monoclinic-phase HfO₂(001) capacitor with TaN(001) electrodes, Ta atom (bonded to 6 N at 2.13 to 2.47 Å; 2.1 Å into the electrode from the electrode's outer plane) in a stack / PBEsol ΔSCF on r2SCAN geometries (remark: atoms' shifts narrowly missed their lab check; one small model of the interface; the stack has a lower, rebuilt form) / Ta 4f BE shift vs. TaF₅(g) (solid from EF, gas from E_vac): -11.66 eV / Ta 4f BE shift vs. the electrode-interior average: -0.15 eV / tantalum 4f binding energy shift excluding final-state screening, measured from the average line inside the electrode: -0.20 eV / total minus initial-state Ta 4f core-level shift, both referenced to the mean line inside the electrode: 0.05 eV